First-principles data

crystal; symmetry; functional; remark; highest-frequency Γ mode without LO–TO splitting [1/cm]
C22H4F8O2; P-1; rVV10; without LO-TO splitting; 3145